Computed values

## niobium silicide Nb3Si (I-4)
DFT-r2SCAN results
bulk modulus B_0: 185 GPa

## Mg3MnNi8 (R3m)
r2SCAN+DMFT at 600 K with a fixed double counting results
relative resistivity variation (assumed scattering rate 1/τ → 0.1/τ): 53 %

## Ag2GaBO4 (I-4)
DFT-r2SCAN results
density ρ: 6.65 g/cm3
energy relative to the most stable decomposition products: 77 meV per atom
cohesive energy (E_coh): 4.74 eV/atom

## dysprosium ruthenium boride DyRuB2 (Pnma)
DFT-r2SCAN results
remark: 4f moments left out
magnetization M: 0.00 μ_B/atom

## Gd-Pt-In compound GdPt2In7 (I4/mmm)
DFT-r2SCAN results
maximum atomic magnetic moment μ_max: 7.18 μ_B
magnetisation μ_0M: 0.00 T
Fermi-level spin polarization magnitude: 0.00 %
E(lowest non-FM order) − E(FM): -14 meV per magnetic atom

## silver tantalum oxide Ag2Ta4O11 (R-3c)
DFT-r2SCAN results
mean atomic volume: 12.1 Å³/atom

## radium platinum sulfide RaPtS2 (Cmcm)
AMSET (on r2SCAN+U's bands) results
electron mobility (μ_e) in the PD: 9.3 cm² V⁻¹ s⁻¹
μ_h (photodiode): 4.1 cm² V⁻¹ s⁻¹

## ordered Mg0.75Zn0.25S (Pmn21)
r2SCAN+rVV10 results
density ρ: 2.55 g/cm3
energy relative to the most stable decomposition products: 48 meV per atom
cohesive energy (E_coh): 3.90 eV/atom

## BiNi2InO6 (R3)
DFT-r2SCAN results
mean atomic volume: 11.5 Å³/atom

## BT2 (C2)
DD-r2SCANH with spin-orbit coupling results
DD-r2SCANH minimum direct gap minus fundamental gap: 0.52 eV

## Cs2NaCrCl6 (Fm-3m)
HSE06 with independent particles, at long wavelengths results
static-limit birefringence Δn(0) at the HSE06 independent-particle level: 0.000
n(0) (HSE06, IPA): 1.73

## rubidium scandium molybdenum oxide RbScMo2O8 (P-3m1)
r2SCAN+rVV10 results
density ρ: 3.48 g/cm3
energy relative to the most stable decomposition products: -18 meV per atom
cohesive energy (E_coh): 5.91 eV/atom